LDA predicts that substitutional P on the Te site (site 1 of 3) in La₂SbTe₃ (No. 129) (x_P = 8.33%) has a density of states N(E) averaged over approximately E_F ± 0.4 eV of 0.285 states/eV per atom. r²SCAN gives the (100) disilicon carbide surface (No. 119) (4.9-Å-thick slab) a density of states N(E) averaged over approximately E_F ± 0.2 eV of 0.278 states/eV per atom. LDA predicts that Rb₂LiAlH₆ (No. 225) has a theoretical E_g (direct) of 2.473 eV. r²SCAN predicts that the (110) surface of MgCu2SiS2Se2 (Fmm2) (5.5 Å film) has a theoretical E_g (direct) of 1.946 eV. PBEsol gives Y3Zn2Ag (P-3m1) a formation energy of -0.35 eV atom⁻¹. r2SCAN+D4 predicts that the (001) surface of Sr2SiO4 (Fddd) (9.7 Å film) has a theoretical E_g (direct) of 4.124 eV. HSE06 gives the (100) InAlSe₂ surface (No. 140) (4.1-Å-thick slab) (remark: doubtful) a conduction band minimum below the vacuum level of 5.37 eV. HSE06 predicts that a neutral Nb vacancy (5-fold site) in Nb₆Si₅ (No. 15) (periodic cell with 44 atoms) has a density of states N(E) averaged over approximately E_F ± 0.4 eV of 0.406 states/eV per atom. PET-OMat-S (machine-learned potential) gives Mn₂Co₂SiGe (No. 31) an average volume per atom of 12.5 Å³/atom. rev-vdW-DF2 predicts that CaMnFeSi₂ (No. 119) has a density of states N(E) averaged over approximately E_F ± 0.4 eV of 0.664 states/eV per atom, a degree of spin polarisation around E_F of -29.98 % and a highest spin magnetic moment among all atomic sites of 1.994 μB. HISS predicts that the (11-20) surface of KNaPH (P3m1) (9.9 Å film) has a conduction band minimum below the vacuum level of 1.86 eV. r2SCAN+rVV10 predicts that a freestanding sheet of Ge₄SSe₂Te (No. 6) (2 ML) has an energy of cleavage of 0.49 J/m^2.